Computed values

* orthorhombic CdCl3FK2 (Immm): DFT (r2SCAN) density 2.885 g/cm3, average nearest-neighbor distance 2.635 Å, lattice parameter a 4.381 Å, unit-cell edge length b 5.153 Å, c 16.11 Å, mean K–neighbor distance (9 nearest neighbors) 3.332 Å
* monoclinic BeCd2S2Se2Zn (Pm): DFT (r2SCAN) density 4.826 g/cm3, average nearest-neighbor distance 2.306 Å, lattice parameter a 6.513 Å, unit-cell edge length b 3.967 Å, c 6.943 Å, angle between the a and c axes of the conventional cell 90.19 deg
* cubic AlNbO4 (F-43m): hybrid DFT (HSE06) density 2.174 g/cm3, average nearest-neighbor distance 1.760 Å, lattice parameter a 8.251 Å, average distance from the Nb site to its 4 nearest neighbors 1.826 Å
* K2TiCl2I4 (C2/m): DFT (r2SCAN) density 3.626 g/cm3, average nearest-neighbor distance 2.741 Å, lattice parameter a 12.75 Å, unit-cell edge length b 8.067 Å, c 8.038 Å, angle between the a and c axes of the conventional cell 128.7 deg
* orthorhombic GaW (Cmcm): DFT (PBEsol) density 14.05 g/cm3, average nearest-neighbor distance 2.573 Å, lattice parameter a 2.686 Å, unit-cell edge length b 10.09 Å, c 4.420 Å, average distance from the Ga site to its 2 nearest neighbors 2.560 Å
* monoclinic SSe5Ti2Zr (Cm): r2SCAN+rVV10 density 4.957 g/cm3, average nearest-neighbor distance 2.526 Å, lattice parameter a 13.69 Å, unit-cell edge length b 3.612 Å, c 8.692 Å, angle between the a and c axes of the conventional cell 106.9 deg
* YSc2AlN4 (Pm): DFT (r2SCAN) density 3.974 g/cm3, average nearest-neighbor distance 2.028 Å, lattice parameter a 4.805 Å, unit-cell edge length b 3.557 Å, c 6.400 Å, angle between the a and c axes of the conventional cell 90.15 deg
* monoclinic Al2AsIn2N3 (C2): DFT (r2SCAN) density 5.468 g/cm3, average nearest-neighbor distance 2.039 Å, lattice parameter a 10.57 Å, unit-cell edge length b 5.023 Å, c 5.073 Å, angle between the a and c axes of the conventional cell 115.4 deg